First-principles data

Within DFT (r2SCAN), La4CoNi3O10 [P-1, No. 2] is found to have an atomic volume of 12.7 A^3/atom.